Q: What does GGA-PBEsol give for a silver-for-lead substitution (Ag_Pb) in rock-salt PbTe (space group Fm-3m, no. 225) (substitution level 1/16) (remark: doubtful)?
A: The ΔE_sub is 1.33 eV.

Q: What does r2SCAN meta-GGA give for Sb substituting for Mg in MgZnSiGeO6 (space group R3) (1 in 4)?
A: The ΔE_sub is 9.03 eV.

Task: estimate the r2SCAN meta-GGA result for a bismuth-for-germanium substitution (Bi_Ge) (next to 4 Si) in ordered Si0.5Ge0.5 (space group P3m1, no. 156) (substitution level 1/16) (remark: doubtful: it includes the strain energy of another functional's geometry).
Answer: ΔE_sub 1.83 eV

Q: What does GGA-PBE give for a copper-for-silicon substitution (Cu_Si) in NbSiAs (space group P4/nmm, no. 129) (substitution level 1/8)?
A: The ΔE_sub is 0.97 eV.